First-principles data

| Crystal | Case | Method | Remark | Result |
|---|---|---|---|---|
| N-decorated O vacancy near the interface of amorphous Al2O3 on amorphous InGaZnO4 | distance from interface 1 into the amorphous Al2O3: 2.0 Å | HISS | one site in one model; a lower structure may be missing; includes a wider rearrangement of the stack; not checked against measurements | energy change on passivation, atoms exchanged with N2 molecules, Fermi level at midgap of amorphous InGaZnO4 (negative if exothermic) 1.86 eV; passivation energy relative to NH3 less 3/2 H2, EF at midgap of amorphous InGaZnO4 (negative if exothermic) 3.08 eV |
| N-decorated O vacancy near the interface of amorphous HfO2 on amorphous In3GaZn2O8 | distance from interface 1 into the amorphous In3GaZn2O8: 0.5 Å | DFT-r2SCAN | one site in one model; a lower structure may be missing; not checked against measurements | energy change on passivation, atoms exchanged with N2 molecules, Fermi level at midgap of amorphous In3GaZn2O8 (negative if exothermic) 1.61 eV; passivation energy relative to NH3 less 3/2 H2, EF at midgap of amorphous In3GaZn2O8 (negative if exothermic) 2.60 eV |
| N-decorated O vacancy near the interface of amorphous Al2O3 on amorphous InGaZn4O7 | distance from interface 2 into the amorphous InGaZn4O7: 0.2 Å | DFT-HSE06 | one site in one model; a lower structure may be missing; includes a wider rearrangement of the stack; not checked against measurements | energy change on passivation, atoms exchanged with N2 molecules, Fermi level at midgap of amorphous InGaZn4O7 (negative if exothermic) 1.16 eV; passivation energy relative to NH3 less 3/2 H2, EF at midgap of amorphous InGaZn4O7 (negative if exothermic) 2.27 eV |
| an O vacancy with added N near the interface of amorphous SiO2 on amorphous InGaZnO4 | 1.6 Å into the amorphous SiO2 from interface 1 | DFT-r2SCAN | one site in one model; not checked against measurements | energy change on passivation, atoms exchanged with N2 molecules, Fermi level at midgap of amorphous InGaZnO4 (negative if exothermic) 1.93 eV; passivation energy relative to NH3 less 3/2 H2, EF at midgap of amorphous InGaZnO4 (negative if exothermic) 2.92 eV |
| N-decorated O vacancy near the interface of amorphous HfO2 on amorphous InGa3Zn2O8 | distance from interface 1 into the amorphous HfO2: 5.8 Å | DFT-HSE06 | one site in one model; a lower structure may be missing; includes a wider rearrangement of the stack; not checked against measurements | energy change on passivation, atoms exchanged with N2 molecules, Fermi level at midgap of amorphous InGa3Zn2O8 (negative if exothermic) 1.01 eV; passivation energy relative to NH3 less 3/2 H2, EF at midgap of amorphous InGa3Zn2O8 (negative if exothermic) 2.13 eV |
| O vacancy with one extra N atom near the interface between (001)-oriented bixbyite In2O3 and an amorphous Al2O3 overlayer | 2.4 Å past interface 1 into the bixbyite In2O3 | DFT-HSE06 | one site in one model; not checked against measurements | passivation reaction energy with respect to N2 molecules, with the Fermi level at midgap of bixbyite In2O3 (negative = exothermic) 3.22 eV; passivation reaction energy (negative if exothermic) from NH3, releasing 3/2 H2 (Fermi level at mid-gap of bixbyite In2O3) 4.33 eV |
| Se vacancy with added N near the interface of amorphous HfO2 on monolayer WSe2 | interface 1, 1.6 Å deep in the monolayer WSe2 | HISS | one site in one model; not checked against measurements | passivation reaction energy (negative if exothermic) exchanging atoms with N2 molecules (Fermi level at mid-gap of monolayer WSe2) -2.07 eV; passivation reaction energy (negative if exothermic) from NH3, releasing 3/2 H2 (Fermi level at mid-gap of monolayer WSe2) -0.85 eV |